Computed values

* bare (111)-oriented iridium surface, C atom (bonded to H and 2 C) of intact adsorbed Ir(acac)3, coverage 0.63 per nm²: RPBE ΔSCF on r2SCAN+rVV10 geometries (remark: not checked against measurements; a charge-transfer final state, so the main line may lie higher) core-level C 1s binding-energy shift (relative to C bonded to H and 2 C in gaseous Ir(acac)3, after adding the adsorbate-free surface's work function) 0.53 eV
* a-InGaZnO (In:Ga:Zn = 3:2:1), O atom (bonded to 2 In and 2 Ga; 3.23 Å from the defect) at an O vacancy with one H 2.9 Å away (charge -1; as H on metal; the missing O was bonded to 1 In, 1 Ga and 2 Zn; the metals nearest to the vacant site are Ga at 1.7 Å, In at 1.9 Å, Zn at 2.2 Å, Zn at 2.3 Å and In at 3.6 Å): HSE06 on r2SCAN geometries (remark: such values missed their lab check; a learned potential made the glass; it may ionize in a larger cell; metals trap two of the electrons, and in HSE06 such forms are almost never as stable as charge +1) ¹⁷O quadrupolar coupling constant C_Q 2.96 MHz
* gaseous MoCpCl2, name: dichloro(cyclopentadienyl)molybdenum: binary-encounter-Bethe (BEB) theory on G0W0 levels//ωB97X-D3(BJ) (remark: not checked against measurements) rate coefficient for ionization by electron impact (Maxwell–Boltzmann distribution, k_BT_e = 2 eV) 9.5e-16 m³/s, rate coefficient for ionization by electron impact (Maxwell–Boltzmann distribution, k_BT_e = 3 eV) 6.8e-15 m³/s, rate coefficient for ionization by electron impact (Maxwell–Boltzmann distribution, k_BT_e = 5 eV) 3.9e-14 m³/s, rate coefficient for ionization by electron impact (Maxwell–Boltzmann distribution, k_BT_e = 10 eV) 1.9e-13 m³/s
* M-phase (P21/c) ZrO2 (-111) film with 6 layers of metal ions and vacuum on both sides, bare, doped with 1 Ba for Zr and 1 O vacancy per 44 Å² cell, dopants in the second cation layer: one-shot HSE06 on r2SCAN+rVV10 orbitals and geometries (remark: the same calculation in r2SCAN+rVV10 missed its lab check) segregation energy of barium relative to its mid-film position, negative means favorable -0.270 eV per Ba